{"compound": "Pb₄CGe₃", "space_group": "P3m1, no. 156", "method": "DFT-HSE06", "remark": "without LO-TO splitting", "highest phonon wavenumber at q = 0 (without LO–TO splitting) [1/cm]": 468}